Simulation summary

six-coordinate site of α-AlF3(01-12), top Al atom (originally bonded to 6 F) carrying 1 Br (the surface has 1 F fewer), 1.92 nm^2 surface supercell by r²SCAN+rVV10 => QTAIM charge of the Al atom 2.62 e, distance the Al atom is displaced outwards -0.01 Å, bond length from the Al atom to its nearest bonded surface atom 1.83 Å, residual coordination number of the Al atom to the surface 5